Calculated properties

[r2SCAN+rVV10] r-BN (space group R3m, #160), neutral vacant N site (Va_N), 50-atom cell: mean outward shift of the defect site's first shell of neighbours = -0.115 Å, largest shift of a host atom = 0.115 Å
[PBE+D3(BJ)] TaW2MoSe8 (space group Pmm2, #25), neutral vacant W site (Va_W) (site 1 of 2), 24-atom cell: mean outward shift of the defect site's first shell of neighbours = 0.021 Å, largest shift of a host atom = 0.117 Å
[rev-vdW-DF2] graphite (C) (space group P63/mmc, #194), neutral vacancy (Va_C) (site 1 of 2), 48-atom cell: mean outward shift of the defect site's first shell of neighbours = 0.014 Å, largest shift of a host atom = 0.036 Å
[PBEsol] Ge2Si5 (space group P1, #1), neutral vacant Si site (Va_Si) (site 1 of 10), 28-atom cell: mean outward shift of the defect site's first shell of neighbours = -0.555 Å, largest shift of a host atom = 1.940 Å
[PBE] Pb3ZrTi2O9 (space group Pmm2, #25), neutral vacant Ti site (Va_Ti), 30-atom cell: mean outward shift of the defect site's first shell of neighbours = 0.341 Å, largest shift of a host atom = 1.124 Å
[PBEsol] CuPt-ordered In2PAs (space group R3m), neutral P vacancy, 28-atom cell: mean outward shift of the defect site's first shell of neighbours = -0.244 Å, largest shift of a host atom = 0.780 Å
[PBEsol] ordered KTa0.5Nb0.5O3 (space group P4/mmm, #123), neutral vacant O site (Va_O) (next to 2 Ta), 30-atom cell: mean outward shift of the defect site's first shell of neighbours = 0.137 Å, largest shift of a host atom = 0.138 Å
[PBEsol] ordered Ge0.5Si0.5O2 (space group P21, #4), neutral vacant Si site (Va_Si), 24-atom cell: mean outward shift of the defect site's first shell of neighbours = -0.269 Å, largest shift of a host atom = 0.642 Å
[PBE] ordered AlP0.5As0.5 (space group P3m1, #156), neutral vacant As site (Va_As), under +1.2% of biaxial strain in the (0001) plane, 36-atom cell: mean outward shift of the defect site's first shell of neighbours = -0.191 Å, largest shift of a host atom = 0.291 Å
[r²SCAN] SrCu2O3 (space group Cmmm), neutral Sr vacancy, 36-atom cell: mean outward shift of the defect site's first shell of neighbours = 0.138 Å, largest shift of a host atom = 0.202 Å
[PBEsol] GeSi8C3 (space group P3m1, #156), neutral vacant Si site (Va_Si) (site 8 of 8), 36-atom cell: mean outward shift of the defect site's first shell of neighbours = -0.428 Å, largest shift of a host atom = 0.486 Å
[PBE+D3(BJ)] ordered W0.5Mo0.5STe (space group P3m1, #156), neutral vacant Mo site (Va_Mo), 24-atom cell: mean outward shift of the defect site's first shell of neighbours = -0.061 Å, largest shift of a host atom = 0.141 Å
[PBEsol] ordered Ga0.5Al0.5Sb (space group P3m1, #156), neutral Ga on the Al site (Ga_Al) (site 3 of 3), 36-atom cell: mean outward shift of the defect site's first shell of neighbours = -0.016 Å, largest shift of a host atom = 0.016 Å
[r²SCAN] Sn2Si5Ge7 (space group Imm2), neutral Ge vacancy (site 2 of 4), 28-atom cell: mean outward shift of the defect site's first shell of neighbours = -0.456 Å, largest shift of a host atom = 1.825 Å
[rev-vdW-DF2] WSeTe (space group P-3m1, #164), neutral vacant Se site (Va_Se), 24-atom cell: mean outward shift of the defect site's first shell of neighbours = -0.114 Å, largest shift of a host atom = 0.136 Å
[r²SCAN] ordered LuAl0.5Ga0.5B4 (space group Amm2, #38), neutral Ga on the B site (Ga_B) (site 2 of 5), 24-atom cell: mean outward shift of the defect site's first shell of neighbours = 0.211 Å, largest shift of a host atom = 0.257 Å
[r²SCAN] YSc2InN4 (space group P2/m, #10), neutral In on the Sc site (In_Sc) (site 1 of 2), 32-atom cell: mean outward shift of the defect site's first shell of neighbours = 0.055 Å, largest shift of a host atom = 0.072 Å
[PBE+D3(BJ)] ordered Sb2Se1.5Te1.5 (space group Pm, #6), neutral vacant Se site (Va_Se) (site 5 of 6), 40-atom cell: mean outward shift of the defect site's first shell of neighbours = -0.213 Å, largest shift of a host atom = 0.272 Å
[PBE] InGa5P6 (space group P3m1, #156), neutral In on the P site (In_P) (site 5 of 6), 36-atom cell: mean outward shift of the defect site's first shell of neighbours = 0.197 Å, largest shift of a host atom = 0.229 Å
[PBEsol] NiSb2O4 (space group P42/mbc), neutral Sb vacancy, 28-atom cell (remark: not the ground state): mean outward shift of the defect site's first shell of neighbours = 0.100 Å, largest shift of a host atom = 0.648 Å
[r²SCAN] cristobalite-like BPO4, neutral P on the B site (P_B), 30-atom cell: mean outward shift of the defect site's first shell of neighbours = 0.125 Å, largest shift of a host atom = 0.676 Å
[PBE] LiCrO2 (space group C2/m, #12), neutral Cr on the Li site (Cr_Li), 32-atom cell: mean outward shift of the defect site's first shell of neighbours = -0.004 Å, largest shift of a host atom = 0.094 Å
[PBE+D3(BJ)] WNbO4 (space group P-6m2, #187), neutral Nb on the W site (Nb_W), 24-atom cell: mean outward shift of the defect site's first shell of neighbours = 0.029 Å, largest shift of a host atom = 0.042 Å
[r²SCAN] MoSi4C5 (space group P3m1, #156), neutral vacant C site (Va_C) (site 4 of 5), 40-atom cell: mean outward shift of the defect site's first shell of neighbours = 0.204 Å, largest shift of a host atom = 0.653 Å
[r²SCAN] AgCuPO4 (space group P21/c, #14), neutral Ag on the P site (Ag_P), 28-atom cell: mean outward shift of the defect site's first shell of neighbours = 0.440 Å, largest shift of a host atom = 0.789 Å
[r²SCAN] L21 NbRu2Al, neutral Nb on the Ru site (Nb_Ru), 32-atom cell: mean outward shift of the defect site's first shell of neighbours = 0.042 Å, largest shift of a host atom = 0.055 Å
[r²SCAN] TiP2S6 (space group Fdd2, #43), neutral vacant Ti site (Va_Ti), 36-atom cell: mean outward shift of the defect site's first shell of neighbours = -0.103 Å, largest shift of a host atom = 1.333 Å
[PBE] SnGe3Se2Te2 (space group Pm), neutral Sn-on-Te antisite (6-fold site), 32-atom cell: mean outward shift of the defect site's first shell of neighbours = -0.055 Å, largest shift of a host atom = 0.238 Å
[PBEsol] SrMnO3 (space group I4/mcm, #140), neutral vacant Mn site (Va_Mn), 40-atom cell: mean outward shift of the defect site's first shell of neighbours = 0.149 Å, largest shift of a host atom = 0.159 Å
[PBE] ordered GaSb0.5As0.5 (space group P3m1, #156), neutral vacant Sb site (Va_Sb) (site 1 of 3), 36-atom cell: mean outward shift of the defect site's first shell of neighbours = -0.417 Å, largest shift of a host atom = 1.144 Å
[PBE] GeO2 (space group P43212, #96), neutral vacant Ge site (Va_Ge), 24-atom cell: mean outward shift of the defect site's first shell of neighbours = -0.366 Å, largest shift of a host atom = 0.628 Å
[LDA] Lu3In2N5 (space group C2/m, #12), neutral vacant N site (Va_N) (site 1 of 3), 30-atom cell: mean outward shift of the defect site's first shell of neighbours = 0.025 Å, largest shift of a host atom = 0.122 Å